Calculated properties

- TaNi9Ge2 (space group P4/mmm): DFT (r2SCAN) perceptual lightness L* 82, a* 1, CIE b* 5, colour coordinate C* (CIELAB) 5